According to r2SCAN+rVV10, an unsupported 5-cation-layer (011) slab cleaved from ferroelectric o-Hf$_{0.5}$Zr$_{0.5}$O$_{2}$ (Pca21) (clean slab, c as the polar axis, Hf layers alternating with Zr layers) (remark: not checked against measurements; it may have no barrier to the lower form; only metastable) has a mean bond length in cation layer 1 (counted from the polarization's positive face) of 2.075 Å, a mean bond length in cation layer 2 (counted from the polarization's positive face) of 2.147 Å, a mean bond length in cation layer 3 (counted from the polarization's positive face) of 2.119 Å, a mean bond length in cation layer 4 (counted from the polarization's positive face) of 2.138 Å and a mean bond length in cation layer 5 (counted from the polarization's positive face) of 2.084 Å.